Computed values

CoNiCu5 in Cm was studied in hybrid DFT (HSE06), where its net magnetization equals 0.29 Bohr magnetons per atom. Within DFT (LDA), FeIrAs in P-62m, hexagonal (in the FeCoAs lattice) is found to have a net magnetization of 0.67 Bohr magnetons per atom. Within mBEEF, Ba3IrO6 in C2/m, monoclinic (-1.2% isotropic strain within the (010) plane) is found to have a net magnetization of 0.30 Bohr magnetons per atom. Ni4Ag5 in I4/mmm was studied in DFT (r2SCAN), where its net magnetization equals 0.26 Bohr magnetons per atom.